Computed values

formula  space group  method  distance to the next valence band [eV]
Bi$_{2}$MoO$_{6}$ (bismuth molybdenum oxide)  Pbca  DFT-r2SCAN  0.00
C$_{20}$H$_{12}$Cl$_{2}$HgN$_{2}$  P2/c  r²SCAN+rVV10  0.00